Calculated properties

crystal  symmetry  system  theory  distance between the film's outermost nuclei other than H [Å]  shortest distance between two atoms other than H [Å]
Sn2GeSi  I-42d  (110) surface, 6.4 Å film, hydrogen-capped  HSE06  4.274  2.584